Calculated properties

clean Cu(100) surface, surface Cu atom (bonded to 8 Cu, and to Si of the adsorbate; level with the adsorbate-free surface's top heavy atom; one of 2 alike) beside the adsorbed product of the step SiH2Cl2 → SiH2Cl* + Cl*, adsorbate coverage of 0.99 per nm²
functional: PBEsol ΔSCF on r2SCAN+rVV10 geometries
remark: its lab check passed, but had no case like this; the product may have lower forms
core-level Cu 2p3/2 binding energy (from the Fermi level, calibrated to one measured line): 932.84 eV
core-level Cu 2p3/2 binding-energy shift (relative to the substrate's own line): 0.03 eV